Ga3AlP2Sb2 (C2), Se substituting for P, 1 in 8 by GGA-PBEsol -> computed width of the largest electronic gap close to EF 0.715 eV, computed electronic gap between occupied and empty levels 0.000 eV
Ni2CoV3Si3 (P3m1) by HSE -> density of states within about 0.2 eV of the Fermi energy 0.385 states/eV per atom
Al5NiPtBa (Imm2), (010)-oriented surface, 14.4 Å film by GGA-PBEsol -> surface energy per unit area 1.34 J/m²
Ir4TiLa2Ge3 (C222) by r²SCAN -> density of states within about 0.4 eV of the Fermi energy 0.631 states/eV per atom
RuRh, (10-11) film, about 9 Å thick ({20-21} on the underlying hexagonal axes), with Co for the outermost Rh by GGA-PBEsol -> magnetic moment 0.28 μB/atom
Fe4ZrHf2Ge4 (C2/m), neutral Hf-on-Ge antisite defect (Hf_Ge) (6-fold site), 33-atom cell by r²SCAN (remark: doubtful: the cells may differ in a second way, such as a distortion that only some of them made, so their differences needn't come from the stated change) -> maximum host-atom displacement Δr_max 0.318 Å
YSc2GaN4 (R3m), neutral Y-on-Sc antisite (site 3 of 4), 48-atom cell by HSE -> computed width of the largest electronic gap close to EF 1.287 eV, computed electronic gap between occupied and empty levels 1.287 eV
Sn2Au3Pd2 (C2/m), (010)-oriented surface, 8.7 Å film by HSE (remark: doubtful: it includes the strain energy of another functional's geometry) -> surface energy per unit area 0.97 J/m²
Bi2ZnF12 (P-1) by r²SCAN+D3(BJ) -> average electron effective mass 0.81 m_0
AlLuSi (Cmcm), neutral Al vacancy (V_Al), 36-atom cell by HSE -> density of states within about 0.4 eV of the Fermi energy 0.268 states/eV per atom
K2YSbS4 (P2/m), neutral K vacancy (site 1 of 2), 32-atom cell, from the pure elements by r²SCAN+D3(BJ) -> defect formation enthalpy ΔHf 3.05 eV
NiIr4 (R-3m) by PET-OMat-S (machine-learned potential) -> ΔEf 0.02 eV atom⁻¹